Calculated properties

formula	space group	theory	bulk modulus [GPa]
La2Pt	I4/mcm, No. 140	HSEsol	60